DFT results

* W2TiO6 (space group P-42_1m, tetragonal): r²SCAN+U (remark: without spin-orbit coupling) computed band gap 0.00 eV